Calculated properties

compound; symmetry; system; functional; result
TiSn3O8; Immm; -4.5% uniaxial strain along [100]; PBE; "energy difference ΔE with respect to the unstrained lattice 25.10 meV atom⁻¹; uniaxial stress (tension positive) -15.02 GPa"
Hf2TiN3; C2/m, No. 12; under uniaxial strain of -3% in the [001] direction; PET-OMAD-S (machine-learned potential); "energy difference ΔE with respect to the unstrained lattice 10.73 meV atom⁻¹; uniaxial stress (tension positive) -10.70 GPa"
HfTiN2; Pmmn, No. 59; +2.4% shear, axes [010] and [001]; SevenNet-l3i5 (machine-learned potential); "energy difference ΔE with respect to the unstrained lattice 1.593 meV atom⁻¹; shear stress τ 1.984 GPa"
Ge2SSe3; C2, No. 5; +2% biaxial (100) strain at constant perpendicular cell length; revPBE; "energy difference ΔE with respect to the unstrained lattice 0.916 meV atom⁻¹; average in-plane normal stress (+ tensile, − compressive) 0.474 GPa"
AgCuIn2Se2S2; P-4, No. 81; +1.6% biaxial (100) strain at constant perpendicular cell length; PBE; "energy difference ΔE with respect to the unstrained lattice 3.937 meV atom⁻¹; average in-plane normal stress (+ tensile, − compressive) 1.706 GPa"
ZnTe; F-43m; +2.4% biaxial strain in the (001) plane, other dimensions held; PBEsol; "energy difference ΔE with respect to the unstrained lattice 10.04 meV atom⁻¹; average in-plane normal stress (+ tensile, − compressive) 2.390 GPa"
SiO2; Fd-3m; +2.4% uniaxial strain along [001]; PET-OMat-S (machine-learned potential); "energy difference ΔE with respect to the unstrained lattice 2.683 meV atom⁻¹; uniaxial stress (tension positive) 2.113 GPa"
GeSiS4; I-4; +3.6% uniaxial strain along [110]; RPBE; "energy difference ΔE with respect to the unstrained lattice 1.889 meV atom⁻¹; uniaxial stress (tension positive) 0.816 GPa"
BaPbTiSnO6; P42/mmc, No. 131; under uniaxial strain of -0.8% in the [001] direction; PBE; "energy difference ΔE with respect to the unstrained lattice 0.639 meV atom⁻¹; uniaxial stress (tension positive) -1.713 GPa"
In3GaTe2Se2; P3m1; +0.8% biaxial strain in the (0001) plane; rev-vdW-DF2; "energy difference ΔE with respect to the unstrained lattice 0.847 meV atom⁻¹; average in-plane normal stress (+ tensile, − compressive) 0.533 GPa"
HfTi2; C2/m, No. 12; under uniaxial strain of -1.2% in the [001] direction; PET-OMat-S (machine-learned potential); "energy difference ΔE with respect to the unstrained lattice 1.157 meV atom⁻¹; uniaxial stress (tension positive) -1.476 GPa"
Ba2HgZnO4; P2, No. 3; +4.5% biaxial (100) strain at constant perpendicular cell length; MACE-MPA-0 (machine-learned potential); "energy difference ΔE with respect to the unstrained lattice 32.85 meV atom⁻¹; average in-plane normal stress (+ tensile, − compressive) 5.417 GPa"